Computed values

Calculations on a Mn_i center in ordered AlSb0.75As0.25 in P-43m, cubic (an ordered alloy, with the pure elements as reservoirs) with r2SCAN+rVV10 with HSE06 band edges (remark: a lower state may be missing; not checked against measurements) yield a formation energy (E_F = E_g/2) of 1.18 eV and a defect charge state q (E_F at midgap) of 2 e.

With DFT (PBEsol), we obtain for the band of the O-H stretch of weakly hydrogen-bonded OH bonded to Si (the lower in wavenumber of 2 such; 2 modes per cell) at the reacting site before the step Ru(chd)(CO)3 → Ru(chd)(CO)2* + CO (chd = 1,3-cyclohexadiene) on SiO2(101) (α-cristobalite, 4.9 single silanols/nm²) (1.6 nm² cell) an avg. bond length (stretching bonds) of 0.985 Å.

With HSE06 on r2SCAN geometries, we obtain for an O atom (bonded to 2 Ga and 1 Zn; 3.38 Å from the defect) at an O vacancy holding two H (charge +2; as one H on metal and a hydroxyl; the missing O was bonded to 1 Ga and 3 Zn; nearest metals Zn at 1.7 Å, Zn at 2.0 Å, Zn at 2.9 Å, Ga at 3.0 Å and Zn at 3.1 Å) in amorphous ternary oxide containing gallium and zinc in a mole ratio of 1 to 2 (remark: such values missed their lab check; a learned potential made the glass; includes a lasting rearrangement of the glass; the sign means little, as η is near 1) a C_Q(¹⁷O) of 4.85 MHz.

Calculations on B1-phase ZnO with Mn occupying 25% of cation sites (stress-free, one quasi-random Zn36Mn12O48 cell) with DFT (r2SCAN) (remark: the same calculation in r2SCAN+rVV10 missed its lab check; an electronic state is unsure; a structure has almost no gap, so the k-mesh may be too coarse) yield an energy relative to the wurtzite phase of 151.8 meV per formula unit.

Calculations on the gas-phase dissociation PtCl2(cod) → PtCl2 + cod (cod: 1,5-cyclooctadiene) with ωB97M-V//ωB97X-D3(BJ) (remark: not checked against measurements) yield a bond dissociation energy at 0 K of 3.33 eV.

With r2SCAN+rVV10, we obtain for initially bare tetragonal SrTiO3(001), SrO-ended, after replacing 5.0 O per nm² by S (1.21 nm² cell) a shift of the vacuum level from the unmodified surface, relative to the potential deep in the slab of 2.80 eV.

With hybrid DFT (HSE06), we obtain for Ge on La's site next to Hf on La's site in hexagonal La2O3 in P-3m1 (in its lowest form at each charge) (remark: not checked against measurements) a lowest principal value of the force dipole tensor at defect charge q = +2, Fermi level at the top of the valence band (positive when it dilates the crystal) of -17.6 eV, a middle eigenvalue of the elastic dipole tensor, charge state +2, E_F at the valence band maximum (positive for lattice expansion) of -14.0 eV and a P_max(q = +2, E_F = E_VBM), largest eigenvalue of the elastic dipole tensor (positive = expansion) of 4.9 eV.

With ωB97M-V/C-PCM//B3LYP-D4, we obtain for the aqueous Ge(OH)3-OGe(OH)3 + H3PO4 reaction (Ge–O cleavage, GeO2 cluster model) (2 further explicit waters, etchant at 1 mol/L, associative path) (remark: this method missed its lab check) a Gibbs free energy change from the separated reactants to the product complex at 25 °C of 13.7 kJ/mol.